{"formula": "wurtzite aluminium antimonide", "sg": "P63mc, no. 186", "xc": "GW (G0W0 from PBE)", "calculated lowest direct band-gap energy E_dir [eV]": 1.473, "lab value": "AlSb (zincblende, F-43m): smallest direct gap 2.39 eV (at zone centre, extrapolated to 0 K)"}
{"formula": "PbSb2O6-type strontium metaantimonate", "xc": "revPBE", "calculated lowest direct band-gap energy E_dir [eV]": 3.453}
{"formula": "scandium orthoaluminate", "sg": "R3c, no. 161", "case": "uniaxial strain ε = -3.6% along [0001]", "xc": "HSE06", "calculated lowest direct band-gap energy E_dir [eV]": 6.635}
{"formula": "SnGe", "sg": "F-43m", "xc": "LAK", "remark": "doubtful: the gap is so narrow that the bands may be crossed or inverted", "calculated lowest direct band-gap energy E_dir [eV]": 0.040}
{"formula": "Ga2 N5 Sc3", "sg": "Immm, no. 71", "case": "lattice fixed to that of Sc3In2N5", "xc": "HSE06", "calculated lowest direct band-gap energy E_dir [eV]": 2.164}
{"formula": "zinc silicon nitride", "sg": "P3m1, no. 156", "case": "+1.5% isotropic strain within the (0001) plane", "xc": "GW (G0W0 from PBE)", "calculated lowest direct band-gap energy E_dir [eV]": 1.345}
{"formula": "PbZrSe3", "sg": "P4mm", "case": "on the lattice of PbZrS3", "xc": "HSE06@PBE", "calculated lowest direct band-gap energy E_dir [eV]": 1.200}
{"formula": "SnSiO4", "sg": "Cmmm", "case": "-4.5% biaxial strain in the (100) plane", "xc": "HSE06@PBE", "calculated lowest direct band-gap energy E_dir [eV]": 4.790}